Computed values

(101) face of alpha-cristobalite SiO2 carrying 4.9 hydroxyls per square nanometre as single silanols, N atom (in C8H21HfN2O2; bonded to 2 C and Hf; one of 2 alike) of the adsorbed product of the step O-Hf(NEtMe)3* + glycol → O-Hf(NEtMe)2(OCH2CH2OH)* + HNEtMe (earlier: Hf(NEtMe)4 binds at O-H and loses NEtMe as HNEtMe), coverage = 0.61/nm2 by PBEsol ΔSCF on r²SCAN+rVV10 geometries (remark: not checked against measurements; the product may have lower forms) => XPS chemical shift of N 1s referenced to N bonded to 2 C and one Hf in TEMAHf vapor 0.24 eV